{"compound": "bare W(110) versus amorphous SiO2 with 4.1 OH per nm²", "system": "initial uptake of bis(cyclopentadienyl)dimethylhafnium after the inhibitor 3-hexyne (100 Pa; a layer with a one-molecule gap in each cell wherever it stays), precursor at 10 Pa", "method": "transition-state theory on rev-vdW-DF2//r²SCAN+rVV10 (no better than guessing on published processes)", "remark": "this method missed its lab check on sticking probabilities; first steps on ideal surfaces, not a film's selectivity; one patch of a glass that a learned potential made; the limits are for a further step that takes 1 s or no time; the slab has a lower form; this approach missed its lab check on selectivity; uptake on W(110) is rough", "minimum log10 ratio of the uptake rate on W(110) to that on SiO2 at 350 °C": -25.6, "upper bound on log10 of the uptake-rate ratio, W(110) to SiO2, at 350 °C": -23.5}